DFT results

With r²SCAN, we obtain for an O_Cl center (next to 1 Au) in Cs2CuAuCl6 (I4/mmm, No. 139) (substituted fraction x = 1/18) a substitution energy of 1.27 eV.